Computed values

SrNiSO$_{6}$ in #149 | r2SCAN meta-GGA | volume: 11.4 Å³ per atom
AgCuHgSnTe4 in I-4, at 8 GPa | PET-OMAD-S (machine-learned potential) | volume: 27.6 Å³ per atom
YZr$_{2}$Al$_{6}$ in #191 | HSE06 hybrid DFT | volume: 18.7 Å³ per atom
MgCdSSe in #156, at 2 GPa | HSE06 hybrid DFT | volume: 24.9 Å³ per atom